| compound | space group | system | theory | computed band gap [eV] |
|---|---|---|---|---|
| AsAuTe | P-1 | (1 0 0) face, 11.8-Å-thick slab | MS-PBEl | 0.00 |
| AuS<sub>2</sub>Tl | P4/mbm | (1 0 0) face, 14.8-Å-thick slab | HISS+SOC | 1.19 |